Calculated properties

Calculations on the gas-phase protolysis SiClF2CH3 + HF → SiClF3 + CH4 with CCSD(T)//ωB97X-D3(BJ) yield a ΔH of reaction at 298 K of -131.2 kJ mol⁻¹.
With PBEsol on HSE06 geometries, we obtain for substitutional platinum in alpha-germanium (at the measured lattice, charge +1, spin 1/2, about C3v symmetry, nucleus: Ge with 4 Ge at 2.44 to 2.46 Å, 4.05 Å from the atom with the most spin, mean of 3 alike) (remark: sensitive to the k-mesh; rough, as it's sensitive to the k-mesh; the isotropic part lacks core polarization) a ⁷³Ge isotropic HF parameter a of -22.3 MHz and a ⁷³Ge dipolar hyperfine constant T (A∥ = a_iso + 2T) of -1.56 MHz.